Calculated properties

With r2SCAN+rVV10, we obtain for Na<sub>2</sub>ZnSiTe<sub>4</sub> [I-42m] a mean Bader basin volume (Na) of 10.7 Å³, a mean Bader basin volume (Zn) of 15.9 Å³, a mean Bader basin volume (Si) of 15.5 Å³ and a mean Bader basin volume (Te) of 42.5 Å³. Calculations on CsRbSnTeS<sub>2</sub> [C2/m] with r2SCAN+rVV10 yield an electron density of states mass of 0.75 m_e, an effective density of conduction states at 300 K of 1.6e+19 per cm³, a distance to the next conduction band of 0.23 eV, a hole mass of 1.5 m_e, a hole density of states mass of 1.6 m_e and an effective density of valence states at 300 K of 4.9e+19 per cm³.